Computed values

compound  functional  remark  E_m(Ag_i) along [001], interstitial or interstitialcy [eV]  E_m(Ag_i) along [1-30], interstitial or interstitialcy [eV]
grain boundary diffusion of Ag along the Σ5 (310)[001] symmetric tilt grain boundary in fcc Rh  PBEsol  the same calculation in r2SCAN missed its lab check; may depend on the cell's width  1.00  1.16